transition-state theory on r2SCAN+rVV10 (no better than guessing on published processes) predicts that the initial uptake of tetrakis(ethylmethylamido)hafnium with no inhibitor on bare Cu(111) versus amorphous SiO2 with 4.1 Si-CH3 per nm² (precursor pressure at the surface 10 Pa) (remark: this method missed its lab check on sticking probabilities; first steps on ideal surfaces, not a film's selectivity; one patch of a glass that a learned potential made; the slab may have a lower form; this approach missed its lab check on selectivity; uptake on Cu(111) may be too high; uptake on methylated SiO2 is rough) has a log10 of the uptake rate on Cu(111) over that on methylated SiO2 (150 °C) of 23.2, a log10 of the uptake rate on Cu(111) over that on methylated SiO2 (250 °C) of 21.1 and a log10 of the uptake rate on Cu(111) over that on methylated SiO2 (350 °C) of 19.7.